First-principles data

At the DFT (PBEsol) level, the (100) surface of D022 NbPd$_{3}$ (#139) (3.9 Å film) shows a surface energy of 2.33 J/m2. According to SevenNet-0 (machine-learned potential), the (11$\bar{2}$0) surface of SrCaSTe (#160) (4.4 Å film) has a surface energy of 0.49 J/m2. According to PET-OMat-S (machine-learned potential), the (010) surface of ZrTiSi$_{4}$ (#38) (5.4 Å film) has a surface energy of 1.88 J/m2. According to EAM (force field), the (110) surface of L10 NiPt (17.1 Å film) has a surface energy of 2.48 J/m2. According to PET-OMat-S (machine-learned potential), the (11$\bar{2}$0) surface of CsK$_{3}$Cl$_{4}$ (#166) (4.6 Å film) has a surface energy of 0.19 J/m2. According to r2SCAN meta-GGA, the (11-20) surface of InGaZnO4 (R3m) (6.7 Å film) has a surface energy of 1.21 J/m2. At the DFT (PBE) level, the (110) surface of α-MoSi$_{2}$ (#139) (4.6 Å film) shows a surface energy of 2.10 J/m2. According to DFT-LDA, the (110) surface of NiCuAl2 (P4/mmm) (6.2 Å film) (remark: doubtful: it includes the strain energy of another functional's geometry) has a surface energy of 1.66 J/m2. At the DFT-LDA level, the (10$\bar{1}$0) surface of 4H-Cu (6.7 Å film) (remark: doubtful: it includes the strain energy of another functional's geometry) shows a surface energy of 1.80 J/m2. In the lab, Cu (Fm-3m) shows a mean surface energy of 1.67 J/m². At the PBE+D3(BJ) level, the (100) surface of θ-Al$_{2}$O$_{3}$ (5.8 Å film) (remark: doubtful: it includes the strain energy of another functional's geometry) shows a surface energy of 0.90 J/m2. When Al2O3 (phase not stated) is measured, the mean surface energy is 0.905 J/m² (polycrystal). According to rigid-ion Morse (force field), the (100) surface of MgZn$_{4}$O$_{5}$ (#82) (7.2 Å film) has a surface energy of 2.02 J/m2. At the DFT (PBE) level, the (100) surface of CoAsP (#4) (5.2 Å film) shows a surface energy of 0.94 J/m2.